Experiment gives GaN (F-43m) a band gap of 3.23 eV (zincblende, direct, modulated photoreflectance). With DD-r2SCANH, we obtain for zinc-blende GaN [F-43m] a calculated band gap of 3.33 eV.

Calculations on HfZrSi [P4/nmm] (at the lattice parameters of HfTiSi) with N12 yield a density of states within about 0.2 eV of the Fermi level of 0.477 states/eV per atom.

Calculations on Li2BaI4 [C2/m] with r2SCAN yield an energy of formation of -1.78 eV per atom.

With r2SCAN+SOC, we obtain for Rb2SiF2Cl4 [C2/m] an energy of formation of -2.32 eV per atom.

With r2SCAN, we obtain for Cs2ZnF4 [I4/mmm] (remark: doubtful: two programs disagree under PBEsol) a hole mass (harmonic mean over directions) of 4.983 m_e.

With vdW-DF-cx, we obtain for WMo2O8 [P-3m1] (+3% biaxial strain in the (0001) plane) (remark: doubtful: it relaxed to a cell whose proportions differ from the given one's by over 8%) a density of states within about 0.4 eV of the Fermi level of 0.354 states/eV per atom, an energy relative to the unstrained cell of 6.239 meV/atom and a mean in-plane stress, positive in tension of 1.535 GPa.

Calculations on RbKH2 [R3m] with PBEsol yield an elastic Debye temperature of 229.9 K.

With HSE06, we obtain for MnIn2S2Se2 [P1] a net moment of 0.71 μB per atom.

With PET-MAD-S 1.6 (machine-learned potential), we obtain for KLi2AsS4 [I-42m] an elastic constant C44 of 17.72 GPa, a highest zone-centre vibration of the computed cell of 403.3 cm⁻¹, a Poisson's ratio (Hill average) of 0.258, a longitudinal speed of sound in a polycrystal of 4.755 km/s, a transverse speed of sound in a polycrystal of 2.717 km/s and an elastic Debye temperature of 318.9 K.

With vdW-DF3-opt1, we obtain for InAl6Sb7 [R3m] (remark: doubtful: it includes the strain energy of another functional's geometry) an energy of formation of -0.18 eV per atom.

Calculations on CaAl2Si2-type BaMg2As2 [P-3m1] with PBEsol yield a lowest optical phonon at the zone centre (negative if imaginary) of 91.49 cm⁻¹, a mean lattice thermal conductivity at 300 K of 6.113 W/(m K), a lattice thermal conductivity across the c axis at 300 K of 6.444 W/(m K), a lattice thermal conductivity along the c axis at 300 K of 5.451 W/(m K) and a mean lattice thermal conductivity at 300 K with a single isotope of each element of 6.190 W/(m K).

Calculations on MgRhSi [P-62m] with BLYP yield a volume of 16.2 Å³ per atom.

Calculations on CaPtPb2O6 [Cmmm] (at 2.5 GPa) with mBEEF (remark: doubtful) yield a density of states within about 0.2 eV of the Fermi level of 0.160 states/eV per atom.

Calculations on Sc2AlGaN4 [C2/m] (ε_biax = +2.4% in the (001) plane, all other strains zero) with DD-r2SCANH yield a calculated smallest direct gap of 2.877 eV.

Calculations on CoPt2Ni [P2/m] (+2.4% biaxial strain in the (001) plane, other dimensions held) with SevenNet-l3i5 (machine-learned potential) (remark: without LO-TO splitting) yield a top optical phonon of 235 cm⁻¹.

With HSE06, we obtain for Cu2MnSiSe4 [I-42m] (+1.6% biaxial strain in the (001) plane) a strain normal to the (001) plane of -2.055 %.